First-principles data

Task: estimate the LAK on r²SCAN geometries result for a Ga atom (bonded to 4 O; 3.62 Å from the defect) at interstitial H (charge -1; as H on metal; nearest metals In at 1.9 Å, In at 1.9 Å, Ga at 2.8 Å, Ga at 2.8 Å and Zn at 3.2 Å) in a-InGaZnO4 (remark: such values missed their lab check; a learned potential made the glass; usually not the lowest form at this charge; includes a lasting rearrangement of the glass).
Answer: C_Q (e²qQ/h) of ⁷¹Ga -14.3 MHz